Simulation summary

According to PBE, the (100) surface of Na2Au (I4/mcm) (11.1 Å film) has a surface energy per unit area of 0.37 J m-2.
According to r2SCAN+rVV10+SOC, the (0001) surface of hexagonal Na₃Bi (P6₃/mmc) (14.0 Å thin film) (remark: doubtful: it includes the strain energy of another functional's geometry) has a surface energy per unit area of 0.43 J m-2.